r²SCAN gives a Si vacancy near the interface of SiO2 on 4H-SiC(1-100) (2.1 Å into the 4H-SiC from interface 2, at a site bonded to 4 C) (remark: one site in one model; the defect moves or rebonds away from this site; includes a wider rearrangement of the stack; the same calculation in HSE06 missed its lab check) a +2/+1 CTL referenced to the 4H-SiC VBM of 0.77 eV, a +1/0 CTL referenced to the 4H-SiC VBM of 2.14 eV and a 0/-2 CTL referenced to the 4H-SiC VBM of 2.25 eV. r²SCAN predicts that an extra hydrogen atom in an interstitial position near the Al2O3/SiC(0001) boundary (4H polytype) (a-Al2O3 on 4H-SiC(000-1), C face, interface 2, 2.4 Å into the Al2O3, neighbours 1 O at q = +1, 2 Al at q = -1) (remark: one site in one model; one charge is only metastable; the H stays a proton, with its electrons on the stack's own atoms; its depth differs with its charge; the same calculation in HSE06 missed its lab check) has a +1/0 CTL referenced to the 4H-SiC VBM of 3.51 eV and a 0/-1 CTL referenced to the 4H-SiC VBM of -0.88 eV.